Simulation summary

Compound	Space group	Theory	Result
As2 C2 Nb1 Ta3	P3m1, no. 156	r²SCAN	ħω_p (intraband, unscreened) 5.27 eV; smallest principal Drude plasma energy ħω_p 5.11 eV; lowest plasmon energy ħω_pl 22.18 eV; LSPR quality factor −ε′/ε″ (λ = 633 nm) 0.02; total solar absorptance of an opaque surface 43 %; luminous transmittance T<sub>lum</sub> for a 10 nm thin film 24 %
Ta4NiSi	P4/mcc	r²SCAN	ħω_p (intraband, unscreened) 2.56 eV; smallest principal Drude plasma energy ħω_p 2.11 eV; lowest plasmon energy ħω_pl 20.90 eV; total solar absorptance of an opaque surface 42 %; luminous transmittance T<sub>lum</sub> for a 10 nm thin film 18 %; spectral width of the hyperbolic regime 0.00 eV
TaH (tantalum monohydride)	Cccm, no. 66	r²SCAN	ħω_p (intraband, unscreened) 5.83 eV; smallest principal Drude plasma energy ħω_p 5.28 eV; lowest plasmon energy ħω_pl 22.47 eV; LSPR quality factor −ε′/ε″ (λ = 633 nm) 0.04; total solar absorptance of an opaque surface 40 %; luminous transmittance T<sub>lum</sub> for a 10 nm thin film 25 %
Pd4 Pt5 Zn1	P4/mmm, no. 123	r²SCAN	ħω_p (intraband, unscreened) 6.22 eV; smallest principal Drude plasma energy ħω_p 4.77 eV; LSPR quality factor −ε′/ε″ (λ = 633 nm) 0.89; total solar absorptance of an opaque surface 23 %; luminous transmittance T<sub>lum</sub> for a 10 nm thin film 20 %; spectral width of the hyperbolic regime 0.00 eV
Ta2MnRu	Fm-3m	r²SCAN	ħω_p (intraband, unscreened) 4.48 eV; lowest plasmon energy ħω_pl 13.46 eV; total solar absorptance of an opaque surface 43 %; luminous transmittance T<sub>lum</sub> for a 10 nm thin film 13 %; interband ε<sub>2</sub> averaged over 800–2500 nm 26
Ir1 Sc1 Si1	P-62m, no. 189	r²SCAN	ħω_p (intraband, unscreened) 4.37 eV; smallest principal Drude plasma energy ħω_p 1.97 eV; lowest plasmon energy ħω_pl 19.10 eV; total solar absorptance of an opaque surface 46 %; luminous transmittance T<sub>lum</sub> for a 10 nm thin film 35 %; spectral width of the hyperbolic regime 0.22 eV
Cu1 Gd2 Ni2	Immm, no. 71	r²SCAN	ħω_p (intraband, unscreened) 3.82 eV; smallest principal Drude plasma energy ħω_p 3.37 eV; lowest plasmon energy ħω_pl 12.89 eV; LSPR quality factor −ε′/ε″ (λ = 633 nm) 0.06; total solar absorptance of an opaque surface 42 %; luminous transmittance T<sub>lum</sub> for a 10 nm thin film 23 %
Nb1 Zn4 Zr1	F-43m, no. 216	r²SCAN	ħω_p (intraband, unscreened) 2.51 eV; lowest plasmon energy ħω_pl 15.08 eV; total solar absorptance of an opaque surface 44 %; luminous transmittance T<sub>lum</sub> for a 10 nm thin film 24 %; interband ε<sub>2</sub> averaged over 800–2500 nm 41
V4BC2	Cmcm	r²SCAN	ħω_p (intraband, unscreened) 2.69 eV; smallest principal Drude plasma energy ħω_p 2.45 eV; lowest plasmon energy ħω_pl 12.29 eV; LSPR quality factor −ε′/ε″ (λ = 633 nm) 0.00; total solar absorptance of an opaque surface 42 %; luminous transmittance T<sub>lum</sub> for a 10 nm thin film 23 %
Fe1 Ni3	Cmmm, no. 65	r²SCAN	ħω_p (intraband, unscreened) 6.91 eV; smallest principal Drude plasma energy ħω_p 6.60 eV; lowest plasmon energy ħω_pl 11.68 eV; LSPR quality factor −ε′/ε″ (λ = 633 nm) 0.45; total solar absorptance of an opaque surface 31 %; luminous transmittance T<sub>lum</sub> for a 10 nm thin film 20 %
Ca1 Ge1 Pd2	Pnma, no. 62	r²SCAN	ħω_p (intraband, unscreened) 3.69 eV; smallest principal Drude plasma energy ħω_p 3.31 eV; lowest plasmon energy ħω_pl 12.63 eV; total solar absorptance of an opaque surface 47 %; luminous transmittance T<sub>lum</sub> for a 10 nm thin film 28 %; spectral width of the hyperbolic regime 0.00 eV
Ga1 Sn1 Sr2	Amm2, no. 38	r²SCAN	ħω_p (intraband, unscreened) 2.17 eV; smallest principal Drude plasma energy ħω_p 0.96 eV; lowest plasmon energy ħω_pl 11.12 eV; interband absorption onset energy 0.38 eV; total solar absorptance of an opaque surface 56 %; luminous transmittance T<sub>lum</sub> for a 10 nm thin film 28 %
Ga3 Pt1 Sc3	C2/m, no. 12	r²SCAN	ħω_p (intraband, unscreened) 2.92 eV; smallest principal Drude plasma energy ħω_p 1.96 eV; lowest plasmon energy ħω_pl 14.18 eV; LSPR quality factor −ε′/ε″ (λ = 633 nm) 0.16; total solar absorptance of an opaque surface 45 %; luminous transmittance T<sub>lum</sub> for a 10 nm thin film 32 %
Ag1 Cu4 Sc5	P4/mmm, no. 123	r²SCAN	ħω_p (intraband, unscreened) 5.04 eV; smallest principal Drude plasma energy ħω_p 4.71 eV; lowest plasmon energy ħω_pl 12.56 eV; LSPR quality factor −ε′/ε″ (λ = 633 nm) 0.45; total solar absorptance of an opaque surface 40 %; luminous transmittance T<sub>lum</sub> for a 10 nm thin film 53 %
Ga8 Ni1 Y2	P4/mmm, no. 123	r²SCAN	ħω_p (intraband, unscreened) 5.37 eV; smallest principal Drude plasma energy ħω_p 3.85 eV; lowest plasmon energy ħω_pl 14.54 eV; LSPR quality factor −ε′/ε″ (λ = 633 nm) 0.19; total solar absorptance of an opaque surface 32 %; luminous transmittance T<sub>lum</sub> for a 10 nm thin film 14 %
Ga2 Rh1 Ta1	P4/mmm, no. 123	r²SCAN	ħω_p (intraband, unscreened) 5.04 eV; lowest plasmon energy ħω_pl 19.05 eV; LSPR quality factor −ε′/ε″ (λ = 633 nm) 0.07; total solar absorptance of an opaque surface 41 %; luminous transmittance T<sub>lum</sub> for a 10 nm thin film 22 %; spectral width of the hyperbolic regime 0.00 eV
Cu4 Si1	I4/m, no. 87	r²SCAN	ħω_p (intraband, unscreened) 7.49 eV; smallest principal Drude plasma energy ħω_p 7.29 eV; lowest plasmon energy ħω_pl 18.46 eV; LSPR quality factor −ε′/ε″ (λ = 633 nm) 1.3; total solar absorptance of an opaque surface 25 %; luminous transmittance T<sub>lum</sub> for a 10 nm thin film 40 %
Dy2 Ge2 In1	P4/mbm, no. 127	r²SCAN	ħω_p (intraband, unscreened) 3.65 eV; smallest principal Drude plasma energy ħω_p 3.48 eV; lowest plasmon energy ħω_pl 14.75 eV; LSPR quality factor −ε′/ε″ (λ = 633 nm) 0.00; total solar absorptance of an opaque surface 45 %; luminous transmittance T<sub>lum</sub> for a 10 nm thin film 21 %
Ca4Au5In	P4/mmm	r²SCAN	ħω_p (intraband, unscreened) 5.50 eV; smallest principal Drude plasma energy ħω_p 4.48 eV; lowest plasmon energy ħω_pl 10.95 eV; LSPR quality factor −ε′/ε″ (λ = 633 nm) 0.90; total solar absorptance of an opaque surface 28 %; luminous transmittance T<sub>lum</sub> for a 10 nm thin film 40 %
Pd2Ag3	P21/m	r²SCAN	ħω_p (intraband, unscreened) 5.45 eV; smallest principal Drude plasma energy ħω_p 4.72 eV; LSPR quality factor −ε′/ε″ (λ = 633 nm) 0.50; total solar absorptance of an opaque surface 34 %; luminous transmittance T<sub>lum</sub> for a 10 nm thin film 29 %; spectral width of the hyperbolic regime 0.00 eV
LiLaGe2	Pnma	r²SCAN	ħω_p (intraband, unscreened) 2.04 eV; smallest principal Drude plasma energy ħω_p 1.57 eV; lowest plasmon energy ħω_pl 13.77 eV; total solar absorptance of an opaque surface 54 %; luminous transmittance T<sub>lum</sub> for a 10 nm thin film 26 %; spectral width of the hyperbolic regime 0.00 eV
Ag2 Ga5 Mg1	Pbam, no. 55	r²SCAN	ħω_p (intraband, unscreened) 7.16 eV; smallest principal Drude plasma energy ħω_p 6.49 eV; lowest plasmon energy ħω_pl 12.99 eV; LSPR quality factor −ε′/ε″ (λ = 633 nm) 1.1; total solar absorptance of an opaque surface 18 %; luminous transmittance T<sub>lum</sub> for a 10 nm thin film 13 %
Cr1 Ru1 V2	P4/mmm, no. 123	r²SCAN	ħω_p (intraband, unscreened) 4.62 eV; smallest principal Drude plasma energy ħω_p 4.13 eV; lowest plasmon energy ħω_pl 10.77 eV; total solar absorptance of an opaque surface 39 %; luminous transmittance T<sub>lum</sub> for a 10 nm thin film 9 %; spectral width of the hyperbolic regime 0.00 eV
ThSiS	I4/mmm	r²SCAN	ħω_p (intraband, unscreened) 3.34 eV; smallest principal Drude plasma energy ħω_p 1.01 eV; lowest plasmon energy ħω_pl 17.44 eV; total solar absorptance of an opaque surface 53 %; luminous transmittance T<sub>lum</sub> for a 10 nm thin film 39 %; spectral width of the hyperbolic regime 0.81 eV